Simulation summary

Calculations on the recoil ejection of Si(CH3) from the surface of Si(111), with one CH3 on each top Si atom (single 8.971 eV recoil event, entire Si(CH3) fragment knocked perpendicularly away from the surface, initially held by 3 Si–Si bonds with its Si atom 2.30 Å lower than the highest atom, lateral cell area 1.15 nm², 0 K) with r2SCAN molecular dynamics yield a maximum attractive force on the departing Si(CH3) of 4.89 eV/Å, an outward normal displacement Δz of Si(CH3) at the force maximum of 1.17 Å, an angle of departure from the surface normal as the recoiling Si(CH3) comes clear of 1 °, a parallel kinetic energy E∥ of Si(CH3) on clearing the surface of 0.00 eV, a rotational and vibrational kinetic energy of Si(CH3) on leaving the surface of 0.17 eV and a kinetic energy Ek of the slab as the Si(CH3) comes free of the surface of 1.14 eV.